{"compound": "triclinic MgBiSbF12", "space_group": "P1", "system": "(001) biaxial strain, ε = +1.5%", "method": "PET-OMat-S+D3(BJ) (machine-learned potential)", "volume [Å³ per atom]": 14}
{"compound": "tetragonal In3BN2P2", "space_group": "P-4m2", "system": "biaxially strained by +1.5% in the (001) plane, cell otherwise fixed", "method": "PBEsol+D3", "density of states within about 0.2 eV of the Fermi level [states/eV per atom]": 0.112}
{"compound": "orthorhombic TaMoAu", "space_group": "Cmmm", "method": "vdW-DF-cx", "volume [Å³ per atom]": 17}
{"compound": "CuGeAsSe", "space_group": "R3m", "method": "r2SCAN meta-GGA", "remark": "metallic, and in good metals electrons carry most of the heat; the lattice part leaves out scattering by electrons, so may be too high", "lowest optical phonon at the zone centre (negative if imaginary) [cm⁻¹]": 56.57, "mean lattice thermal conductivity at 300 K [W/(m K)]": 13.92, "lattice thermal conductivity across the c axis at 300 K [W/(m K)]": 14.83, "mean lattice thermal conductivity at 300 K with a single isotope of each element [W/(m K)]": 14.31}